## CuMnO₂ in C2/m, Mg_{Mn} defect, site fraction 1/9
DFT-PBEsol results
remark: not the ground state
substitution energy E_sub: -2.85 eV

## IrCo₂NiSi₄ in Pm, Cu_{Co} defect (site 1 of 2), site fraction 1/8
DFT (LDA) results
remark: doubtful: it includes the strain energy of another functional's geometry
substitution energy E_sub: 1.31 eV

## Sn₃Si₅Ge₈ in Pmm2, Sb_{Si} defect (site 3 of 4), site fraction 1/10
DFT (LDA) results
remark: doubtful: it includes the strain energy of another functional's geometry
substitution energy E_sub: 0.60 eV

## kalsilite (KAlSiO₄) in P6₃, In_{Si} defect, site fraction 1/6
DFT-PBEsol results
substitution energy E_sub: 7.88 eV

## Ru₅Ir in R32, Co_{Ir} defect, site fraction 1/4
PET-OMat-S (machine-learned potential) results
substitution energy E_sub: 0.60 eV

## Sn₂S₃Se in P3m1, Sb_{Se} defect, site fraction 1/4
DFT-r2SCAN results
remark: doubtful: it includes the strain energy of another functional's geometry
substitution energy E_sub: 1.88 eV

## CsCaH₃ in R-3m, Y_{Ca} defect, -1% biaxial strain in the (111) plane (indexed on the ordered cell), 1 in 7
DFT-r2SCAN results
substitution energy E_sub: 0.99 eV

## spinel CdIn2O4 in Fd-3m, Ti substituting for In, 1 in 8
DFT-PBE results
substitution energy E_sub: -3.41 eV

## MoP in P3m1, C_{P} defect, site fraction 1/18
DFT-PBE results
substitution energy E_sub: 2.23 eV

## TaP in I41md, V substituting for Ta, 1 in 18
DFT (LDA) results
remark: doubtful: it includes the strain energy of another functional's geometry
substitution energy E_sub: 0.51 eV

## Cd₂SeTe in R3m, As_{Te} defect, site fraction 1/7
PBE+D3(BJ) results
remark: doubtful: it includes the strain energy of another functional's geometry
substitution energy E_sub: 1.31 eV

## Ge₃Si₅ in Pmm2, Sn_{Ge} defect (site 1 of 3), site fraction 1/12
DFT (LDA) results
remark: doubtful: it includes the strain energy of another functional's geometry
substitution energy E_sub: 0.44 eV

## MgZn3O4 in P3m1, Li substituting for Zn (site 2 of 3), under -2% of biaxial strain in the (0001) plane, 1 in 12
DFT-PBEsol results
substitution energy E_sub: 0.43 eV

## Ga₂Al₅As₅Sb₂ in Cm, Sn_{Al} defect (site 1 of 5), site fraction 1/15
DFT (LDA) results
remark: doubtful: it includes the strain energy of another functional's geometry
substitution energy E_sub: 1.38 eV

## zinc-blende BP, Si_{P} defect, site fraction 1/27
DFT-PBEsol results
remark: doubtful
substitution energy E_sub: 1.78 eV

## NaHTeO₄ in P2₁/c, Hg_{Na} defect, site fraction 1/4
DFT-PBE results
substitution energy E_sub: 3.57 eV

## Hf3AlN in Cmcm, O substituting for N, 1 in 6
DFT-PBE results
remark: doubtful: it includes the strain energy of another functional's geometry
substitution energy E_sub: -1.14 eV

## SiGe in R-3m, In_{Si} defect, site fraction 1/14
MACE-MPA-0+D3(BJ) (machine-learned potential) results
substitution energy E_sub: 0.94 eV

## tetragonal YOCl in P4/nmm, Ba_{Y} defect, site fraction 1/8
DFT-PBEsol results
remark: doubtful: it includes the strain energy of another functional's geometry
substitution energy E_sub: 4.48 eV

## Ti₂SeS in Pmm2, Br_{S} defect, +1.2% in-plane biaxial strain, (010)-oriented (hexagonal parent {11-20}), doping level 1 in 8
PET-OMat-S (machine-learned potential) results
substitution energy E_sub: 2.27 eV

## rutile ZnF2 in P42/mnm, Al substituting for Zn, 1 in 8
PBE+D4 results
remark: doubtful: it includes the strain energy of another functional's geometry
substitution energy E_sub: -2.56 eV

## TaVO₅ in Pnma, Zr_{Ta} defect, site fraction 1/4
DFT-PBEsol results
remark: doubtful
substitution energy E_sub: 1.03 eV

## W₄Se₇Te in P3m1, I_{Se} defect (site 2 of 7), site fraction 1/28
DFT (LDA) results
remark: doubtful: it includes the strain energy of another functional's geometry
substitution energy E_sub: 1.65 eV

## HfSiO₄ in P2₁, Al_{Si} defect (site 1 of 2), site fraction 1/4
DFT-r2SCAN results
remark: doubtful: it includes the strain energy of another functional's geometry
substitution energy E_sub: 2.71 eV

## 3C-SiC in F-43m, B substituting for C, 1 in 27
WC results
remark: doubtful: it includes the strain energy of another functional's geometry
substitution energy E_sub: 2.29 eV

## SnGe₂SeTe₂ in Cm, P_{Te} defect (site 1 of 2), site fraction 1/8
DFT-PBEsol results
remark: doubtful: it relaxed to a cell whose proportions differ from the given one's by over 8%
substitution energy E_sub: 0.53 eV

## Pd₂GeSi in Pmc2₁, Ni_{Si} defect, site fraction 1/8
DFT-PBE results
remark: doubtful
substitution energy E_sub: 0.85 eV

## In₂Al₂AsSb₃ in Pmm2, Ti_{In} defect (next to 2 As and 2 Sb), site fraction 1/8
MACE-MPA-0+D3(BJ) (machine-learned potential) results
substitution energy E_sub: 0.69 eV

## LiF, O_{F} defect, site fraction 1/27
SevenNet-l3i5 (machine-learned potential) results
substitution energy E_sub: 3.94 eV

## Ga₂SeS in P3m1, Br_{Se} defect (site 2 of 2), site fraction 1/8
PBEsol+D3(BJ) results
remark: doubtful: it includes the strain energy of another functional's geometry
substitution energy E_sub: 0.64 eV

## SnPtS4 in P-3m1, Bi substituting for Sn, under +2% of biaxial strain in the (0001) plane, 1 in 4
r2SCAN+D3(BJ)-ATM+SOC results
substitution energy E_sub: 1.78 eV

## CoF2 in P42/mnm, Cu substituting for Co, under -1.6% of biaxial strain in the (001) plane, 1 in 8
DFT-PBEsol results
substitution energy E_sub: 0.23 eV